Calculations on an As DB (neighbors: 2 Ga, 1 In) with F added, close to the interface between Al2O3 and In0.5Ga0.5As(110) (0.6 Å into the In0.5Ga0.5As from interface 1, the upper (110) face of In0.5Ga0.5As against Al2O3) with HSE06 (remark: one site in one model; a metastable level; a lower structure may be missing; the passivant doesn't stay bonded at the defect; the defect moves or rebonds away from this site; this method missed its lab check) yield a trap energy ET − EV for the 0/-1 transition, with respect to the In0.5Ga0.5As valence band of 0.16 eV.